Crystal & Symmetry & System & Functional & Remark & Surface energy [J/m²] \\
\hline
LaCoGe3 & I4mm & (1 0 0) slab, 6.5 Å thick film & HSE06 & doubtful: it includes the strain energy of another functional's geometry & 1.12 \\
Ti2CAs & R-3m & (11-20) surface, 9.5 Å film & BEEF-vdW & doubtful: it includes the strain energy of another functional's geometry & 1.81 \\